formula, space group, method, remark, enthalpy of mixing ΔH_mix from the Pnma end members LaPS and LaPSe [meV per atom]
La2P2SeS, Pnma, optB88-vdW, doubtful: it includes the strain energy of another functional's geometry, 18.52